Calculated properties

1. tetragonal intermetallic In₄PbBi₃ (I4/mcm), (112) face: r2SCAN+rVV10 (remark: perhaps lowered by a distortion) surface energy γ 0.5 J m-2
2. orthorhombic potassium titanium arsenide (K₂TiAs₂) (Ibam): HSE06 calculated minimum vertical gap between the valence and conduction bands 0.93 eV, bandgap calculated with spin–orbit coupling (SOC) 0.93 eV
3. trigonal Lu₂S₂Se (P3₁21): r2SCAN+rVV10 cell volume per atom 24 Å³/atom
4. WC-type SeZr (P-6m2): r²SCAN calculated band gap Eg 0.0 eV